First-principles data

Formula; System; Theory; Remark; Bader charge of Rh (ground state) [e]; Bader charge of Rh (with the core hole, counting its charge) [e]
bare Rh(111); "surface Rh atom (bonded to 9 Rh, and to I of the adsorbate; 0.1 Å above the adsorbate-free surface's top heavy atom; one of 3 alike) beside reacted HI (split into I (on Rh) and H (on Rh)), coverage 1.01 per nm²"; r2SCAN on r2SCAN+rVV10 geometries; other products may be lower; -0.04; -0.14